Calculated properties

| Compound | System | Theory | Remark | Result |
|---|---|---|---|---|
| Si | Cuᵢ, net spin 0 μB at charge +1 and 1 μB at charge 0 | DD-r2SCAN + one-dimensional multiphonon theory with HSE06 coupling | from an extrapolated curve; other routes probably dominate; such values missed their lab check badly, and real capture can be far faster | direct multiphonon capture cross-section at 300 K (electron capture at charge +1) 3.8e-17 cm² |
| near-interface oxygen vacancy in a-HfO₂/a-In₃GaZn₂O₈ | 1.4 Å into the amorphous HfO2 from interface 2, total charge +2, reaction: H in the O vacancy + H on a nearby anion → the vacancy + H2 | DFT-r2SCAN | one path at one site in one model; the H2 is bound to the site; an end point may not be fully relaxed; may include a change elsewhere in the stack; the path dips below its start; not checked against measurements | forward barrier 1.25 eV; reaction energy (final less initial state) 0.90 eV |